CdZn3O4 (Amm2) was studied in GGA-PBE, where its D<sub>calc</sub> equals 5.734 g cm⁻³, its average distance from each atom to its closest neighbor equals 2.026 angstrom, its unit cell dimension a equals 3.346 angstrom, its lattice parameter b equals 6.748 angstrom, its c-axis lattice parameter equals 9.555 angstrom and its ⟨d<sub>NN</sub>⟩ (Cd site, 4-fold coordination) equals 2.185 angstrom.